Calculated properties

1. Na$_{3}$P (sodium phosphide) [Fm$\bar{3}$m, no. 225], temperature: 600, bands: hse06, doping: 21: Boltzmann transport at a constant relaxation time (r²SCAN's bands fitted to HSE06's, with spin-orbit coupling) maximum p-type power factor at 600 K (τ = 10 fs) 77.1 μW/(cm K²), (S²σ)_max for hole doping along the highest-PF axis (CRTA, τ = 10 fs, T = 600 K) 77.1 μW/(cm K²), thermoelectric power factor (PF) anisotropy ratio, best/worst axis, with hole doping optimised for the best axis (T = 600 K) 1.0